DFT results

Q: What does PBEsol ΔSCF on r2SCAN+rVV10 geometries give for an F atom (bonded to 2 W of the surface) of reacted ClF3 (split into Cl (on W) and 3 × F (on W)) on adsorbate-free W (110) facet (coverage 0.88 per nm²) (remark: not checked against measurements; other products may be lower)?
A: The F 1s binding energy plus the adsorbate-free surface's work function, minus the mean 1s binding energy of the inequivalent F atoms bonded to Cl in gaseous ClF3 is -3.67 eV.

Q: What does harmonic transition-state theory on optB88-vdW//rev-vdW-DF2 give for the reaction Si3H8* + Cl* → SiH3SiH2SiH2* + HCl* on Sc/Si-terminated ScSi(010) (axes c < a < b) (remark: the same calculation in rev-vdW-DF2 missed its lab check on barriers; the program warned about an electronic state; freeing the products takes more than this barrier; only an estimate, as no saddle converged; a reactant or product has no intact minimum)?
A: The log10 of the site-normalized forward rate constant in s⁻¹ at unit coverages, 200 °C is -9.1, the log10 of the site-normalized forward rate constant in s⁻¹ at unit coverages, 300 °C is -4.9 and the log10 of the site-normalized forward rate constant in s⁻¹ at unit coverages, 400 °C is -2.0.

Task: estimate the ωB97M-V//r2SCAN+rVV10 with a CCSD(T) cluster correction result for the reaction BH2* → BH* + H* (decomposition of an adsorbed fragment; the group's H moves to a surface C atom that is two bonds from its site) at two neighbouring atoms of a step's edge (C-BH2 and bare C) on stepped (0001) surface of 4H-SiC (bilayer step height), all other surface sites capped by H (2.62 nm² cell) (remark: r2SCAN+rVV10 missed its lab check on barriers; other bonds change too).
Answer: backward reaction barrier 1.76 eV

Q: What does LAK + Landauer transport give for the asymmetric 46.4° grain boundary (12 -11 5)/(16 -3 -5) (Σ29) in bcc Mo (remark: the same calculation in r2SCAN missed its lab check)?
A: The areal resistance is 1.02 fΩ m², the electron reflection coefficient R (mean), (12 -11 5) side incidence is 53.6 %, the electron reflection coefficient R (mean), (16 -3 -5) side incidence is 55.1 % and the G/A (Landauer) is 0.5306 ×10¹⁵ S/m².

Q: What does r2SCAN meta-GGA give for a suspended (0001)-oriented film, 1.11 nm in thickness, of MoP (molybdenum phosphide) (No. 187) (7 atomic layers, both faces Mo-terminated, with 5.5 H atoms/nm² adsorbed in an ordered layer on the top face)?
A: The DOS at EF per conductor atom is 0.704 states/(eV atom).

Q: What does r2SCAN+rVV10 give for wurtzite AlN with Yb on 8.33% of the cation sites (stress-free, one quasi-random Al44Yb4N48 cell)?
A: The volumetric mass density is 4.075 g/cc, the effective frequency of polar phonons polarised perpendicular to c is 647 cm^-1 and the effective polar phonon frequency parallel to c is 577 cm^-1.

Task: estimate the transition-state theory on optB88-vdW//r2SCAN+rVV10 result for the reaction C4H10O3P* + H2 → BuPO3H2 + H* at a full inhibitor layer of butylphosphonic acid (bound by BuPO3H2 + OH* → PC4H10O3* + H2O; 3.4 per nm²) on amorphous TiO2 with 4.1 OH per nm² (1.46 nm² cell, gas at 10 Pa) (remark: r2SCAN+rVV10 missed its lab check on layers' densities and losses; one patch of a glass that a learned potential made).
Answer: −kB d ln k_des/d(1/T) of the gaseous product at 250 °C 1.60 eV and decadic logarithm of the rate constant for release of the gaseous product from the surface in s⁻¹ at 250 °C 5.3

Q: What does DFT-LDA give for polar orthorhombic (Pca21) Hf0.5Zr0.5O2 with Ba on 3.12% of the cation sites and compensating vacancies on 1.56% of the O sites ((111) film at +3% biaxial strain, one quasi-random Zr16Hf15BaO63 cell, single domain, axis 1 the long one and 3 along the polarization as counted from fluorite) (remark: not checked against measurements; functionals disagree widely)?
A: The piezoelectric tensor element e33 is -1.54 C/m2.

Task: estimate the B2GP-PLYP-D3(BJ)//ωB97X-D3(BJ) result for gaseous TeH (name: tellurium monohydride) (remark: not checked against measurements).
Answer: ionisation energy (vertical) 8.99 eV, adiabatic ionization potential 8.98 eV, EA_v 1.93 eV and VDE of the anion 1.93 eV

Q: What does binary-encounter-Bethe (BEB) theory on Hartree-Fock orbitals with an ωB97M-V threshold give for gaseous Al(CF3)3 (name: tris(trifluoromethyl)aluminium) (remark: not checked against measurements)?
A: The total electron ionization cross section at 12 eV is 0.00508 Å², the total electron ionization cross section at 15 eV is 0.355 Å², the total electron ionization cross section at 20 eV is 1.26 Å², the total electron ionization cross section at 30 eV is 5.27 Å², the total electron ionization cross section at 50 eV is 10.5 Å² and the total electron ionization cross section at 70 eV is 12.9 Å².

Task: estimate the B2GP-PLYP-D3(BJ)//ωB97X-D3(BJ) result for the gas-phase dissociative ionization e⁻ + AlMe(iBu) → Al(iBu) + CH3⁺ + 2 e⁻ (remark: not checked against measurements).
Answer: thermochemical threshold at 0 K 11.69 eV

Q: What does DFT (PBEsol) give for Sn-substituted rutile TiO2 (1 Sn_Ti per 8-f.u. cell) ((101) film clamped to the lattice of RuO2, space group P1, the ideal rutile cell's axes, single domain at 0 K and fixed strain) (remark: the same calculation in r2SCAN+rVV10 missed its lab check; functionals disagree on whether it's polar; for one orientation of the dopants; seems to include a switch that may be irreversible; the cell is polar, so this may be a frozen ferroelectric's response; r2SCAN+rVV10 missed a lab check of how strain shifts anatase's soft mode; undoped rutile TiO2 comes out much too soft)?
A: The through-thickness polarization induced by a 1 MV/cm field (polarity with the stronger response) is 30.34 μC/cm² and the out-of-plane Wst at 1 MV/cm (softer field polarity) is 6.08 J/cm³.

Q: What does a collision-limit estimate on CCSD(T)//PBE0-D3(BJ) give for the gas-phase reaction [ZnI2]2 → 2 ZnI2 (remark: not checked against measurements)?
A: The upper bound on log10(k∞/s⁻¹) at 200 °C is 7.9, the upper bound on log10(k∞/s⁻¹) at 300 °C is 9.4 and the upper bound on log10(k∞/s⁻¹) at 400 °C is 10.5.

Q: What does detailed balance with unit sticking on RPBE//rev-vdW-DF2 give for C2H4 adsorbed on Rh(211) (remark: the same calculation in rev-vdW-DF2 missed its lab check on binding energies)?
A: The log₁₀ of the desorption rate coefficient in s⁻¹ at 200 °C is 6.9, the log₁₀ of the desorption rate coefficient in s⁻¹ at 300 °C is 8.5 and the log₁₀ of the desorption rate coefficient in s⁻¹ at 400 °C is 9.6.

Task: estimate the DLPNO-CCSD(T)/CBS//B3LYP-D4 plus ωB97M-V/SMD solvation with no outer waters result for [Cu(H2O)4]⁺(aq) + C2H3N3(aq) ⇌ [Cu(C2H3N3)(H2O)2]⁺(aq) + 2 H2O (ligand, in any protonation state: 1,2,3-triazole) (remark: the same calculation in ωB97M-V/SMD missed its lab check; the method's mean absolute error on like measurements is 9.5 log units).
Answer: log₁₀ K_bind (25 °C) 7.7

Q: What does rev-vdW-DF2 give for the band of the C-H stretch of CH2 bonded to C and N (the lower in wavenumber of 2 such; one mode per cell) at the reacting site after the step O-H* + Hf(NEtMe)4 → O-Hf(NEtMe)3* + HNEtMe on Si(100)-(2×1):H,OH (one of each per dimer, OH at the same end of every dimer in a row) (1.2 nm² cell) (remark: the product may have lower forms)?
A: The harmonic frequency is 2847 cm^-1.